DFT results

Within PBEsol, Si: silicon with 1 As and 1 B added, and 1 Si removed, in charge state +1, structure 77aed7 is found to have a net change in energy since the start of -0.26 eV.